Computed values

crystal, symmetry, method, mean atomic volume [Å^3/atom]
Mg4SSe2Te, C2, DFT (r2SCAN), 26.9
ZrCoPtAl, "F4̄3m, No. 216", DFT (PBEsol), 15.2